First-principles data

We ran DFT-PBEsol on TaNbC2 (space group Pm) and found that its density of states within about 0.4 eV of the Fermi level is 0.431 states/eV per atom.
When ordered W0.5Mo0.5Si2 (space group No. 3) ((100)-plane biaxial strain: +1.5%, cell clamped out of plane) is calculated with PBE0 (remark: doubtful: the step to a band edge, which was taken from another method's bands, may not hold here), the calculated smallest direct gap is 1.707 eV.